| Formula | System | Functional | Remark | ³¹P isotropic hyperfine interaction a$_{iso}$ [MHz] | Axial hyperfine parameter b of phosphorus-31 (with A∥ = a + 2b) [MHz] |
|---|---|---|---|---|---|
| gallium monophosphide | substitutional Zr on the Ga site (Zr$_{\mathrm{Ga}}$), charge -1, spin 1, about Td symmetry, nucleus: P with 4 Ga at 2.35 to 2.36 Å, 5.98 Å from the atom with the most spin, mean of 12 alike | DD-PBE0 on HSE06 geometries | a mean over unlike nuclei or directions; the isotropic part lacks core polarization | 7.62 | 0.76 |
| hafnon (hafnium(IV) silicate) | N-P pair (N$_{\mathrm{O}}$–P$_{\mathrm{Si}}$), charge -1, spin 1/2, about C1 symmetry, nucleus: P with 3 O at 1.55 to 1.58 Å and 1 N at 1.56 Å, part of the defect, 3.65 Å from the atom with the most spin | HSE06 | this charge is never the stable one; the isotropic part lacks core polarization | 3.38 | 3.34 |